Computed values

| Crystal | Space group | System | Theory | Remark | Result | experimental value |
|---|---|---|---|---|---|---|
| LuY3O6 | C2 | interstitial Lu, in the growth that favours it most | r²SCAN with HSE06 band edges | further charges may be stable | formation energy at the VBM for charge state +3 -8.32 eV; formation energy at the VBM for charge state +2 -4.35 eV; formation energy at the VBM for charge state +1 0.14 eV; formation energy at the VBM for charge state 0 4.54 eV | - |
| orthorhombic Ba2BiMgSb (100) surface | #36 | top layer Ba2BiMgSb, then Ba2BiMgSb | r²SCAN+rVV10 | - | position of filled surface states above the valence band edge 0.16 eV; mean of the two principal surface stresses (tension positive) 0.0 N/m | - |
| rhombohedral Cu3SeTaTe3 (11-20) surface | #160 | top layer Te, then half a layer of Cu and CuTaTeSe, from the bulk band edges | r²SCAN+rVV10 | - | CBM depth below vacuum 3.4 eV | - |
| orthorhombic AsPSiZn | #24 | zinc vacancy (VZn), at the defect's most favorable μ limit | r²SCAN with HSE06 band edges | further charges may be stable | formation energy at the VBM for charge state +2 2.32 eV; formation energy at the VBM for charge state +1 2.80 eV; formation energy at the VBM for charge state -2 3.35 eV | - |
| Co2VAl | Fm-3m | (100) surface, ending in half a plane of Co over VAl | r2SCAN meta-GGA | - | surface energy σ 3.3 J/m² | - |
| CuCrHfS4 | Imma | (110) surface, ending in half a plane of Cu over S | r2SCAN meta-GGA | - | mean of the two principal surface stresses (tension positive) 0.3 N/m | - |
| wurtzite AlN | - | sulfur replacing nitrogen neighboring a nitrogen self-interstitial (S_N–N_i) | HSE06 hybrid DFT | the host may rearrange around S_N–N_i(+2) | (+/2+) thermodynamic transition level above the valence band edge 1.37 eV; (+/2+) thermodynamic transition level below the conduction band edge 4.22 eV | - |
| Ca2MgWO6 | P21/c | Mg on Ca's site, in the growth that favours it most | r²SCAN with HSE06 band edges | further charges may be stable | formation energy for EF in the middle of the band gap 0.85 eV | - |
| monoclinic AlPSe | #12 | - | r²SCAN+rVV10 | - | layer exfoliation energy 14.6 meV/Å^2; energy cost per atom of exfoliating a layer 61 meV per atom; ionization potential of the 2D sheet 5.19 eV; electron affinity (EA) of a single layer 4.09 eV; vertical distance between the top and bottom atoms of a layer 3.29 angstrom | - |
| wurtzite-stannite CdCu2S4Si | - | - | r2SCAN meta-GGA | - | theoretical energy band gap 1.4 eV | band gap 2.45 eV (wurtz-stannite, 300 K, indirect) |
| monoclinic O2Zr | - | sodium interstitial (Na_i) | r²SCAN with HSE06 band edges | further charges may be stable | unpaired-electron count n_unp at a net charge of +1 0.00; unpaired-electron count n_unp at a net charge of 0 1 | - |
| tetragonal CuLiO | #139 | copper self-interstitial (Cu_i), at the defect's most favorable μ limit | r²SCAN with HSE06 band edges | - | formation energy at the VBM for charge state +1 -0.12 eV; formation energy at the VBM for charge state 0 1.08 eV; formation energy at the VBM for charge state -1 2.92 eV | - |
| CaV0.5Al1.5O4 | #62 | randomly substituted solid solution | r²SCAN+U | - | E_form -3.2 eV per atom | - |
| orthorhombic CrF5 (100) surface | #57 | top layer F, then 2 F | r²SCAN+U+rVV10 | - | mean of the two principal surface stresses (tension positive) 0.0 N/m | - |
| zircon-type HfO4Si | - | boron replacing oxygen (BO) | HSE06 hybrid DFT | further charges may be stable | (+/3+) thermodynamic transition level above the valence band edge 3.82 eV; (+/3+) thermodynamic transition level below the conduction band edge 3.41 eV; (-/+) thermodynamic transition level above the valence band edge 4.61 eV; (-/+) thermodynamic transition level below the conduction band edge 2.62 eV; (2-/-) thermodynamic transition level above the valence band edge 5.53 eV; (2-/-) thermodynamic transition level below the conduction band edge 1.71 eV | - |
| anti-bixbyite Mg3P2 | - | magnesium vacancy (VMg) | r²SCAN with HSE06 band edges | further charges may be stable | (3+/4+) thermodynamic transition level above the valence band edge 0.49 eV; (3+/4+) thermodynamic transition level below the conduction band edge 1.75 eV; (2-/-) thermodynamic transition level above the valence band edge 1.06 eV; (2-/-) thermodynamic transition level below the conduction band edge 1.19 eV | - |
| SiGe | - | H migration by the interstitial mechanism, ordered zinc-blende, charge -1 | RPA+ on HSE06's orbitals | - | 3D migration barrier 0.89 eV | - |
| δ-Al3Pd2 (01-11) surface | #164 | top layer Al, then Pd | r2SCAN meta-GGA | - | surface energy σ 1.4 J/m² | - |
| orthorhombic Bi2S2Se (011) surface | #71 | top layer S, then Bi, from the bulk band edges | r²SCAN+rVV10 | - | CBM depth below vacuum 4.5 eV | - |
| LiTa3O8 | C2/c | Mg on Li's site, in the growth that favours it most | r²SCAN with HSE06 band edges | further charges may be stable | formation energy at the VBM for charge state +1 -4.31 eV | - |
| trigonal Ba2CaTe3 | #164 | fluorine replacing tellurium (FTe), Wyckoff position 2d (1/3, 2/3, 0.86) | r²SCAN+rVV10 with HSE06 band edges | - | (0/+) thermodynamic transition level above the valence band edge 2.14 eV; (0/+) thermodynamic transition level below the conduction band edge 0.04 eV | - |
| NiRhP | P4/nmm | (100) surface, ending in NiRhP over NiRhP | r2SCAN meta-GGA | - | mean of the two principal surface stresses (tension positive) 1.2 N/m | - |
| wurtzite CdSe | - | zirconium replacing cadmium (ZrCd) | HSE06 hybrid DFT | further charges may be stable | (+/2+) thermodynamic transition level above the valence band edge 1.47 eV; (+/2+) thermodynamic transition level below the conduction band edge 0.11 eV | - |
| monoclinic BNiO5Rh | #9 | - | r2SCAN meta-GGA | - | E_hull 169 meV per atom; atomization energy per atom 5.13 eV per atom; ρ 5.49 g/cm^3 | - |